Simulation summary

1. Cu$_3$NaS$_8$ in R-3: r2SCAN, from the optical spectrum plasma frequency of the conduction electrons 3.07 eV
2. Ba$_3$LaSi$_4$ in Pmm2: r2SCAN, from the optical spectrum plasma frequency of the conduction electrons 1.88 eV
3. NO$_2$Ti$_2$ in C2/m, wavelength: 555, thickness: 200: PBEsol, from the optical spectrum plasma frequency of the conduction electrons 3.44 eV
4. Nd$_3$SrTe$_4$ in R-3m: r2SCAN, from the optical spectrum plasma frequency of the conduction electrons 3.81 eV